Simulation summary

[r2SCAN+rVV10] reconstructed alpha-cristobalite SiO2(101) slab with NH2, 4.9 HF per nm² adsorbed, 1.63 nm² slab cell (remark: the surface is metastable, as it has a lower form): mean Bader charge before the modification, lifted surface N bonded to 1 H of the added atoms = -1.60 e, mean Bader charge on the modified surface, lifted N bonded to 1 added H = -1.11 e
[r2SCAN+rVV10] initially bare 4H-SiC(11-20), after adsorbing 11.2 Cl per nm², 1.07 nm² cell (remark: a rebuilt layer, which a real surface needn't reach): mean Bader charge before modification of surface Si bonded to 1 Cl of the added atoms = 2.81 e, Q_Bader (mean, after modification) of surface Si bonded to 1 added Cl = 2.81 e, initial mean bond distance to back-bonded C neighbours, intact bonds, for surface Si that takes up 1 added Cl = 1.830 Å, mean Si–C back-bond length after modification, intact back bonds of surface Si bonded to 1 added Cl = 1.850 Å
[r2SCAN+rVV10] AlN(0001) with every outermost Al singly capped (OH:H2O = 3:1), after adsorptive uptake of 4.0 HF nm⁻², 1.00 nm² slab cell (remark: a rebuilt layer, which a real surface needn't reach; the polar slab has an unscreened field; the starting surface has a lower form): mean Bader charge before the modification, lifted surface O bonded to 1 H of the added atoms = -1.43 e, mean Bader charge on the modified surface, lifted O bonded to 1 added H = -1.21 e
[r2SCAN+rVV10] hydroxylated bixbyite Y2O3(111) (3.1 bridging OH/nm²) after adsorption of 0.5 HCl/nm², 1.94 nm² slab cell: mean Bader charge before modification of surface Y bonded to 1 Cl of the added atoms = 2.21 e, Q_Bader (mean, after modification) of surface Y bonded to 1 added Cl = 2.23 e, initial mean bond distance to back-bonded O neighbours, intact bonds, for surface Y that takes up 1 added Cl = 2.345 Å, mean Y–O back-bond length after modification, intact back bonds of surface Y bonded to 1 added Cl = 2.378 Å